{"compound": "YSc2AlN4", "space_group": "No. 65", "method": "hybrid DFT (HSE06)", "calculated smallest direct gap [eV]": 1.262}